Calculated properties

Q: What does PBE-D3(BJ) give for CAN-type SiO2 at 285 K and 1.5 bar?
A: The energy above the quartz form is 10.4 kJ/mol per T.